Compound & Symmetry & Functional & ε″ (interband, 0.5 eV) & ε″ (interband, 0.75 eV) & ε″ (interband, 1 eV) & ε″ (interband, 1.25 eV) & ε″ (interband, 1.5 eV) & ε″ (interband, 2 eV) \\
\hline
orthorhombic Ca2Mg3Ga4 & Cmce & DFT (r2SCAN) & 83 & 62 & 55 & 41 & 34 & 22 \\